DFT results

GGA-PBEsol gives Rh7Ag (space group Fm-3m) (+1.2% biaxial strain in the (001) plane) a V/N of 14.0 A^3/atom.